Computed values

Li₃MoO₃F₃ [R3, no. 146], pressurized to 1.5 GPa | DD-r2SCANH | calculated minimum direct band gap 7.669 eV
ordered Ga₀.₄Al₀.₆P [C2, no. 5] | BEEF-vdW | calculated minimum direct band gap 2.332 eV
Sb₂Se₂Te [R3̄m, no. 166], -2% [112̄0] uniaxial strain | HSE06+D3(BJ) | calculated minimum direct band gap 0.482 eV | strain-induced change in total energy 2.483 meV/atom | stress along the uniaxial loading direction (positive for tension) -1.447 GPa
Ag₂SiS₃ [Cc, no. 9], -3% [010] uniaxial strain | HSE | calculated minimum direct band gap 2.482 eV | strain-induced change in total energy 3.632 meV/atom | stress along the uniaxial loading direction (positive for tension) -1.724 GPa